First-principles data

Crystal & System & Method & Remark & Adsorption energy (negative if bound) [eV] \\
\hline
GaEt3 adsorbed on dried amorphous SiO2, with strained, exposed Si and 1.4 free OH per nm² & molecular adsorbate, areal density 0.69 nm⁻² & rev-vdW-DF2//r2SCAN+rVV10 & the same calculation in r2SCAN+rVV10 missed its lab check; one small patch, and a learned potential made the glass; the surface is metastable, as it has a lower form; at best metastable, as a reacted form is lower in r2SCAN+rVV10 & -0.78 \\